{"compound": "Ta₂RuSi₂ (tantalum ruthenium silicide)", "space_group": "C2/m", "system": "point defect As(Si), site fraction 1/12", "method": "r²SCAN", "a [angstrom]": 8.575, "b-axis length [angstrom]": 8.581, "c [angstrom]": 4.081, "⟨d⟩ from the doped site to its 9 NNs [angstrom]": 2.620, "change in cell volume per atom [%]": 0.502}